According to r²SCAN, wurtzite-derived cadmium germanium nitride has a calculated band-gap energy of 1.45 eV.
At the r2SCAN+rVV10 level, InSbTe(101) surface (Pnma, no. 62) shows a surface energy γ of 0.53 J m⁻².
According to r2SCAN+U, Ba2MgCoV2F14 (C2/c, no. 15) has a shear elastic modulus of 25 GPa and an elastic modulus of 67 GPa.
At the G0W0@r2SCAN, with spin-orbit coupling where it matters, at 300 K level, AgIn2AsS2 (Cc, no. 9) (start: r²SCAN, carriers: electrons) shows a G0W0 electron density-of-states effective mass of 0.11 m_0.
According to Meep, on r2SCAN, ScPb3 (Pm-3m, no. 221) has a wire grid polarizer contrast ratio at 365 nm of 29.6 dB and a WGP transmittance at 365 nm of 72 %.
According to AMSET without the carriers' screening of phonons (r2SCAN's bands fitted to HSE06's, with spin-orbit coupling), MgBeGe2As4 (I-4, no. 82) (temperature: 900, bands: hse06, carriers: electrons, doping: 19) has a relative contribution of polar optical phonons to electron scattering in the pure crystal at 900 K of 89 %, a polar optical phonon scattering rate of electrons in the pure crystal at 900 K of 35.0 per ps, an electrical conductivity σ calculated with AMSET for 10¹⁹ cm⁻³ electron doping at 900 K of 166 S/cm and a thermoelectric power from AMSET for 10¹⁹ electrons/cm³ at 900 K of -330 μV K⁻¹.
According to HSE, TbTaO4 (P2/c) has a ΔHf of -3.39 eV per atom.
According to r²SCAN, LuMnSi (Pnma, no. 62) has a shear elastic modulus of 67 GPa and an elastic modulus of 162 GPa.
At the r²SCAN level, TiTa3N4 (Pm-3m, no. 221) shows a bulk modulus B0 of 341 GPa.
At the r²SCAN level, Ca4As2O9 (P-3c1) shows a ΔHf of -2.42 eV per atom.
According to rev-vdW-DF2, BI3 (P63/m) has a density ρ of 4.31 g/cm³. When it is measured, the density is 3.96 g/cm³ (298 K).
At the r2SCAN+U, with HSE06's ε∞ level, CaNi(CO3)2 (R-3, no. 148) shows a static dielectric constant of 7.5.